Calculated properties

| crystal | space group | case | functional | remark | result |
|---|---|---|---|---|---|
| gaseous BMe2(OiPr) | - | name: isopropoxydimethylborane | ωB97M-V//ωB97X-D3(BJ) | - | C 2p character of the vertically ionized orbital 47 %; O 2p character of the vertically ionized orbital 29 %; H 1s character of the vertically ionized orbital 9 %; B 2p character of the vertically ionized orbital 8 %; rms radius of the hole orbital for vertical ionization 1.8 Å |
| amorphous 4:2:3 indium-gallium-zinc oxide | - | O atom (neighbours Zn at 1.93 Å (which has 4 O), Zn at 1.96 Å (5 O), In at 2.12 Å (5 O), Zn at 2.32 Å (5 O)), defect-free quenched configuration #4 | DFT-r2SCAN | not checked against measurements; a learned potential made the glass | O 1s binding energy shift in the initial-state approximation, relative to the O mean in the pristine film -0.54 eV |
| V_O in low-density a-InGaZnO₄ (4.75 g/cm³) | - | - | HSE06 (relaxed in HSE06) | a learned potential made the glass; probably too shallow; leaves out levels buried in the valence band | σ of the occupied KS defect level over sites, charge 0 0.39 eV |
| gas-phase dissociative electron attachment e⁻ + acnac → CH3C(O)CHC(CH3)N + CH3⁻ | - | parent molecule: the neutral radical of the 4-methylamino-3-penten-2-onato ligand | B2GP-PLYP-D3(BJ)//ωB97X-D3(BJ) | not checked against measurements; spin-contaminated | thermochemical threshold at 0 K 3.02 eV |
| W(110) with 0.9 Br/nm² on the terrace | - | etch step *WBr2 + *Br → WBr3(g) (the W is an adatom, and takes Br from the terrace), surface unit cell of 1.13 nm² | r2SCAN+rVV10 | - | TS Bader partial charge on the reacting Br atom -0.53 e |
| gaseous GeMe3(SiMe3)⁺ | - | doublet, cation of: trimethyl(trimethylsilyl)germane | ωB97X-D3(BJ) | - | net atomic charge of germanium in the Hirshfeld scheme 0.45 e; net charge on each methyl ligand from Hirshfeld population analysis 0.02 e; Hirshfeld charge on the trimethylsilyl ligand 0.49 e; Hirshfeld spin density on Ge 0.34; Hirshfeld spin population per CH3 ligand 0.06; Hirshfeld spin population on the trimethylsilyl ligand 0.49 |
| gas-phase reaction SiMe3(OEt) + HF → SiMe3F + EtOH | - | - | PBE0-D3(BJ) | not checked against measurements | reaction enthalpy at 298 K -43.4 kJ/mol; entropy of reaction at 298 K and 1 bar 18 J/(mol K) |
| amorphous 1:4:1 indium-gallium-zinc oxide | - | O atom (bonded to 1 In and 2 Ga; 2.63 Å from the defect) at an O vacancy holding one H (charge -1; as H on metal; the missing O was bonded to 1 In and 2 Ga; nearest metals Ga at 1.7 Å, In at 1.8 Å, Ga at 2.3 Å, Ga at 3.2 Å and Ga at 3.3 Å) | DFT-r2SCAN | not checked against measurements; a learned potential made the glass; metals trap two of the electrons, and in HSE06 such forms are almost never as stable as charge +1; without the cell's charged background, about 0.2 eV higher per unit of positive charge; with the core hole its sign may differ | O 1s binding energy shift in the initial-state approximation, relative to the O mean in the pristine film 0.00 eV; initial-state chemical shift of the O 1s XPS binding energy from the same atom's defect-free value -0.20 eV |
| Zr5ZnSn3 | P63/mcm | r2SCAN structure | HSE06 + Boltzmann transport with a constant relaxation time | the same calculation in r2SCAN missed its lab check on Hall coefficients for a constant mean free path; so anisotropic that a polycrystal's value can lie far from the mean | weak-field ordinary Hall coefficient at 295 K with the magnetic field along the a axis -2.49 ×10⁻¹⁰ m³/C; ordinary Hall coefficient R0 in the low-field limit (T = 295 K, H ∥ c, negative for electrons) 10.1 ×10⁻¹⁰ m³/C; low-field ordinary Hall constant at 295 K, averaged over field directions (positive if hole-like) 1.71 ×10⁻¹⁰ m³/C |
| SiClCH₂CHCH₂/CoSi₂(111) (Si-terminated) | - | - | optB88-vdW//rev-vdW-DF2 | the same calculation in rev-vdW-DF2 missed its lab check | formation energy w.r.t. CH₄(g) + SiH₄(g) + HCl(g) + H₂(g) 1.02 eV |
| solid-to-gas transition of Be(BH₄)₂ | - | chain structure, I41cd, Z = 8 (primitive cell) | PBE0-D4//rev-vdW-DF2 | the same calculation in rev-vdW-DF2 missed its lab check on differences between like compounds | magnitude of the static lattice energy (vibrations neglected) 82.2 kJ/mol; enthalpy of sublimation at 298 K 75.9 kJ/mol; DFT-D4 dispersion term in the electronic sublimation energy 33.6 kJ/mol |
| Cl⁺ fragment ion production via e⁻ + ReOCl₂ → ReOCl + Cl⁺ + 2e⁻ in the gas phase | - | - | CCSD(T)//ωB97X-D3(BJ) | not checked against measurements; some of this molecule's thresholds have a large triples correction | thermochemical threshold at 0 K 17.16 eV |
| gas-phase dissociative ionization e⁻ + SiMe(SiH3) → SiMe + SiH3⁺ + 2 e⁻ | - | - | r2SCAN-D4//ωB97X-D3(BJ) | not checked against measurements | thermochemical threshold at 0 K 10.74 eV |
| GaN (gallium mononitride) | - | N antisite on the Ga site, charge +1, spin 1/2, about C3v symmetry, nucleus: N with 3 N at 1.45 Å, part of the defect and with the most spin | r2SCAN on HSE06 geometries | in a test radical the isotropic part was over 25% off the all-electron value | isotropic ¹⁴N hfcc 114 MHz; axial part b of the ¹⁴N hyperfine interaction (A∥ = a_iso + 2b) 28.1 MHz |
| gas-phase dissociative ionization e⁻ + Ge(OH)(OtBu) → Ge(OH) + OtBu⁺ (rearranged) + 2 e⁻ | - | - | r2SCAN-D4//ωB97X-D3(BJ) | not checked against measurements | thermochemical threshold at 0 K 9.82 eV |
| β-Si₃N₄(0001) surface terminated with 6.0 OH nm⁻² and 6.0 NH nm⁻² | - | MoO2Cl2 adsorbed on a full inhibitor layer of (dimethylamino)trimethylsilane (bound by SiMe3(NMe2) + H* → SiC3H9* + C2H7N; 2.0 per nm²), less one molecule per cell,, 1.50 nm² surface unit cell | transition-state theory on rev-vdW-DF2//r2SCAN+rVV10 | not checked against measurements; the slab has a lower form; with estimated vibrations | Arrhenius activation energy Ea,des for desorption of the intact molecule, T = 400 °C 0.53 eV; log10 of the molecular desorption rate constant in s⁻¹ at 250 °C 11.9; log10 of the molecular desorption rate constant in s⁻¹ at 400 °C 13.0 |
| bixbyite diindium trioxide | Ia3̄ | Cl in an interstitial position, under the most favourable growth conditions for the dopant, Δμ_Cl = -1.2 eV relative to the elemental phase | r2SCAN with HSE06 band edges | a lower state may be missing; an unsure finite-size correction; not checked against measurements | formation energy (charge +3, Fermi level at VBM) 2.17 eV |
| orthorhombic ZrPdSi | Pnma | r2SCAN-relaxed structure, b < a < c | LAK | its Fermi surface is small, so slight doping could change this greatly | average carrier speed at the Fermi level 3.56 ×10⁵ m/s |
| SiO₂ on Si₀.₇₅Ge₀.₂₅(001) coherently strained to Si | - | Si dangling bond (backed by two Si and one Ge, a model of the Pb1 centre) near the interface, 1.0 Å into the Si0.75Ge0.25 from interface 1, total charge -1, reaction: Si-H + H in a bond of the channel → bare Si + H2 | DFT-HSE06 | one path at one site in one model; the bonds that change differ from those named; the reactants have a lower arrangement; the products have a lower arrangement; this method missed its lab check | reaction energy (negative = exothermic) 0.17 eV |
| α-Al2O3 | R-3c | N on O's site, neutral, 1 unpaired electron, averaged over directions | PBEsol (partly with r2SCAN force constants) + T-matrix and Boltzmann transport | the same calculation in r2SCAN missed its lab check; leaves out scattering by the defect's spin or reorientation | critical defect density nc for a 10% loss of lattice thermal conductivity (LTC) at 300 K 3.8e+20 cm⁻³ |
| amorphous 10:1:1 indium-gallium-zinc oxide | - | In atom (with a share of the trapped electrons; neighbours O at 2.10, 2.19, 2.29 and 2.38 Å; nearest metal Ga at 3.05 Å; 4.1 Å from the defect) at interstitial H (charge -1; as a hydroxyl; nearest metals Zn at 2.3 Å, Ga at 2.4 Å, In at 2.6 Å, In at 2.6 Å and In at 2.9 Å) | LAK on r2SCAN geometries | such values missed their lab check, which had only other elements; a learned potential made the glass; it may ionize in a larger cell; metals trap two of the electrons, and in HSE06 such forms are almost never as stable as charge +1; includes a lasting rearrangement of the glass; the sign means little, as η is near 1 | QCC C_Q for In-115 322 MHz; asymmetry parameter η of the electric field gradient tensor 0.94 |
| gas-phase reaction Nb(NMe2)5 + H2O → Nb(NMe2)4(OH) + HNMe2 | - | - | ωB97M(2)//PBE0-D3(BJ) | not checked against measurements; the reactants first form a complex; the barrier from the reactants' complex may be much higher | enthalpy of activation at 298 K (one step, relative to separated reactants) -13.4 kJ/mol |
| clean (111) surface of copper | - | C atom (in C5MoO5; bonded to O and Mo, and to Cu of the surface; one of 2 alike) of the adsorbed product of the step Mo(CO)6 → Mo(CO)5* + CO*, adsorbed at an areal density of 1.14/nm² | RPBE ΔSCF on r2SCAN+rVV10 geometries | not checked against measurements; the product may have lower forms | C 1s core-level shift (work function of the adsorbate-free surface added) with respect to C bound to O and Mo in gaseous molybdenum hexacarbonyl -2.60 eV |
| gas-phase dissociation InMe2(StBu) → InMe2 + StBu | - | - | B2GP-PLYP-D3(BJ)//ωB97X-D3(BJ) | not checked against measurements | dissociation energy at 0 K 3.23 eV |
| single Ta adatom on a free monolayer of MoS2, with one top S in 16 missing | - | unreacted on the surface | DFT-PBEsol | the same calculation in r2SCAN+rVV10 missed its lab check | Eb = E_slab + E_atom − E_slab+atom 6.80 eV |
| a-HfAl₂O₅ | - | reaction Al-O + H2O → Al-OH + H-O of one molecule with one Al-O bond, for one 1.71 Å Al–O bond chosen for a low-energy transition state, attacked Al bonded to 4 O, leaving O bonded to 2 Al and 1 Hf at 123° and 128° to that bond | transition-state theory on r2SCAN+rVV10 | not checked against measurements; a learned potential made the glass; other bonds change too; the attacked bond doesn't fully break; no tunnelling or back reaction | log10(A/s⁻¹) at 25 °C (ZPE term included in A) 14.2; log10(A/s⁻¹) at 400 °C (ZPE term included in A) 13.6; log10(A/s⁻¹) at 900 °C (ZPE term included in A) 13.5 |
| α-cristobalite SiO2(101) with 4.9 single silanols per nm² | - | band of the O-H stretch of OH bonded to Hf and Si (one mode per cell) at the reacting site after the step O-H* + Hf(OMe)4 → O-Hf(OMe)3* + MeOH, 1.6 nm² cell | r2SCAN+rVV10 | the product may have lower forms | mean bond length ⟨r⟩ of the stretching bonds 0.970 Å; longitudinal Cartesian force constant between the bonded atoms 45.9 eV/Å² |
| baddeleyite-type hafnium(IV) oxide | - | B in an interstitial position, defect charge -2, electron spin 1/2, point symmetry ~C1 | PBEsol on HSE06 geometries | this charge is never the stable one | combined contribution of all boron atoms to the net spin magnetisation 0.40 electrons; combined contribution of all hafnium atoms to the net spin magnetisation 0.28 electrons; combined contribution of all oxygen atoms to the net spin magnetisation 0.32 electrons |
| amorphous 3:1:1 indium-gallium-zinc oxide | - | O atom (bonded to 2 In and 2 Ga; 3.59 Å from the defect) at an O vacancy (charge +2; the missing O was bonded to 2 In and 2 Zn; nearest metals Zn at 2.2 Å, In at 2.4 Å, In at 2.5 Å, Zn at 2.7 Å and Ga at 3.4 Å) | DFT-r2SCAN | not checked against measurements; a learned potential made the glass; without the cell's charged background, about 0.2 eV higher per unit of positive charge; with the core hole its sign may differ | O 1s binding energy shift in the initial-state approximation, relative to the O mean in the pristine film 0.57 eV; initial-state chemical shift of the O 1s XPS binding energy from the same atom's defect-free value 0.22 eV |
| SiOCN (amorphous, 11 at% H, model formula Si₄₀O₄₀N₁₈C₁₀H₁₄) | - | one HCl molecule, at one cell's bottleneck, in a ring of 9 Si, 2 C, 4 N and 3 O atoms, centred 1.8 Å from the nearest atom of the undisturbed glass, closest contact H to H 1.91 Å | transition-state theory on r2SCAN+rVV10 | not checked against measurements; the glass is a bond-switching model; may hold only below about 10^3 Pa; for the intact gas, which may also react with the glass; uncertain by an order of magnitude or more; a real film may be far more permeable | base-10 logarithm of the gas permeability of that cell in mol/(m·s·Pa) at 25 °C in the dilute limit -34.4 |
| the gas-phase ion-pair formation e⁻ + GeH2I → GeHI⁺ + H⁻ + e⁻ | - | - | CCSD(T)//ωB97X-D3(BJ) | not checked against measurements | thermochemical threshold at 0 K 10.16 eV |
| I in place of one Ru atom 3.0 Å below the Ru(10-10) surface | - | - | RPBE on rescaled rev-vdW-DF2 geometries | the same calculation in rev-vdW-DF2 missed its lab check on pure metals | E_sub (I from HI(g) − ½H₂(g), Ru to Ru(s)) 4.37 eV; E_segr from a like site at 4.6 Å depth to this site (negative if exothermic) 0.13 eV |